Calculated properties

cubic IrCoZnGa (F-43m, No. 216) by HSE03 → calculated electronic band gap 0.0 eV
MgZnCd2Te3Se (Cm) by r2SCAN → formation energy -0.7 eV atom⁻¹
Na2ThBrCl5 (Cm) by r2SCAN+D3(BJ)-ATM → calculated electronic band gap 4.9 eV
cubic MgRuIrGe (F-43m, No. 216) by r2SCAN → DOS near EF (about ±0.2 eV) 0.325 states/eV per atom, average electron speed at the Fermi level 7.655 10⁵ m/s, Drude ħω_p (rms average over x, y and z) 6.376 eV, direction-averaged ρλ 11.13 10⁻¹⁶ Ω m²
tetragonal AuH4WNS4 (I-4, No. 82) by rVV10 (remark: doubtful) → hole effective mass (harmonic mean over directions) 2.832 m_e
tetragonal HfAsP (P4/nmm, No. 129) by PBEsol → (ρλ)_ab 11.02 10⁻¹⁶ Ω m², c-axis resistivity–mean free path product 42.93 10⁻¹⁶ Ω m², Poisson's ratio from the Hill-averaged bulk and shear moduli 0.308, polycrystalline P-wave velocity 4.755 km s⁻¹, S-wave velocity of the polycrystalline material 2.507 km s⁻¹, Debye temperature (elastic) 324.9 K
monoclinic CuAgGeS2Te (Cm, No. 8) by r2SCAN (remark: without LO-TO splitting) → ω_max(Γ) 379 cm⁻¹
VHfCN (I41md) by r2SCAN → formation energy -1.1 eV atom⁻¹